compound	space group	theory	bulk modulus [GPa]
Ti2PtPdGa2	P-6m2	r2SCAN meta-GGA	166
HfZrPt₂Se₄Te₄	C2/m, monoclinic	r2SCAN+rVV10	36
ScAlWO₆	P-31c, trigonal	DFT (PBEsol)	201
Na₅LiCl₃Br₃	P1, triclinic	PET-OMAD-S (machine-learned potential)	17